Computed values

Within r²SCAN, trigonal Mn2Rh3Ge [P-3m1, #164] (remark: without LO-TO splitting) is found to have a top optical phonon of 259 cm-1.
Within GGA-PBEsol, Ti5Rh4Pt [P4/mmm] (remark: without LO-TO splitting) is found to have a top optical phonon of 289 cm-1.
Within GGA-PBEsol, orthorhombic YPdGe2 [Cmcm, #63] (remark: without LO-TO splitting) is found to have a top optical phonon of 265 cm-1.
Within GGA-PBEsol, monoclinic Cu2HgSiS3Se [Cm, #8] (remark: without LO-TO splitting) is found to have a top optical phonon of 487 cm-1.
Within GGA-PBEsol, monoclinic Ru3Co3Ni2Al4 [P2/m, #10] (remark: without LO-TO splitting) is found to have a top optical phonon of 378 cm-1.
Fe4Pt3Ni [P4/mmm] was studied in r²SCAN (remark: without LO-TO splitting), where its top optical phonon equals 265 cm-1.
tetragonal SrNiAgGe [P4/nmm, #129] was studied in PET-OMat-S (machine-learned potential) (remark: without LO-TO splitting), where its top optical phonon equals 247 cm-1.
orthorhombic Pt5PdGe2Si [Amm2, #38] was studied in PET-OMAD-S (machine-learned potential) (remark: without LO-TO splitting), where its top optical phonon equals 350 cm-1.
trigonal Ni6Cu3Sn2Sb [P-3m1, #164] was studied in PET-OMat-S (machine-learned potential) (remark: without LO-TO splitting), where its top optical phonon equals 218 cm-1.
Within GGA-PBEsol, trigonal Ag2Cr2TiSe6 [P-31m, #162] (remark: without LO-TO splitting) is found to have a top optical phonon of 264 cm-1.
Within PET-MAD-S 1.6 (machine-learned potential), Ca4Mg3 [R-3] (remark: without LO-TO splitting) is found to have a top optical phonon of 201 cm-1.
Within GGA-PBEsol, hexagonal RhAl6Ge2 [P-62m, #189] (remark: without LO-TO splitting) is found to have a top optical phonon of 329 cm-1.
Within PET-OMat-S (machine-learned potential), tetragonal Ba2Y2Bi2S [I4/mmm, #139] (remark: without LO-TO splitting) is found to have a top optical phonon of 363 cm-1.
monoclinic ordered AlP0.4As0.6 [C2, #5] was studied in GGA-PBEsol (remark: without LO-TO splitting), where its top optical phonon equals 419 cm-1.
Within GGA-PBEsol, tetragonal Hf2TiRh3 [P4/mmm, #123] (remark: without LO-TO splitting) is found to have a top optical phonon of 234 cm-1.
Within SevenNet-l3i5 (machine-learned potential), trigonal Nb4W3Mo2 [P-3m1, #164] (remark: without LO-TO splitting) is found to have a top optical phonon of 198 cm-1.
Within SevenNet-0 (machine-learned potential), orthorhombic Au8Ag3In2 [Cmmm, #65] (remark: without LO-TO splitting) is found to have a top optical phonon of 149 cm-1.
rhombohedral Ta2W2Mo [R-3m, #166] was studied in GGA-PBEsol (remark: without LO-TO splitting), where its top optical phonon equals 227 cm-1.
Within rVV10, monoclinic ZnPSeS2 [C2/m, #12] (remark: without LO-TO splitting) is found to have a top optical phonon of 523 cm-1.
Within SevenNet-0 (machine-learned potential), trigonal BaNbRhO6 [P312, #149] (remark: without LO-TO splitting) is found to have a top optical phonon of 644 cm-1.
Co5Al [P-62m] was studied in EAM (force field) (remark: without LO-TO splitting), where its top optical phonon equals 342 cm-1.
Within GGA-PBEsol, cubic Cu2P [Fm-3m, #225] (remark: without LO-TO splitting) is found to have a top optical phonon of 292 cm-1.
cubic Fr3IrF6 [Fm-3m, #225] was studied in PET-MAD-S 1.6 (machine-learned potential) (remark: without LO-TO splitting), where its top optical phonon equals 517 cm-1.
Within GGA-PBEsol, tetragonal Ti2FePt [P4/mmm, #123] (remark: without LO-TO splitting) is found to have a top optical phonon of 330 cm-1.